Computed values

Sr3Al2As4 (C2/c, monoclinic), +1.5% (100) biaxial strain by PBEsol (remark: doubtful) -> static dielectric constant κ 18.3
SrCa5Se6 (C2/m) by HSE12+SOC -> calculated minimum direct energy gap 3.915 eV, hole effective mass mh* harmonically averaged over directions 0.393 m_e
AlInGa4P4Sb2 (C2, monoclinic) by LDA -> hole effective mass mh* harmonically averaged over directions 0.122 m_e
YZrAl4 (F-43m, cubic) by SOGGA11 -> ΔEf -0.52 eV atom⁻¹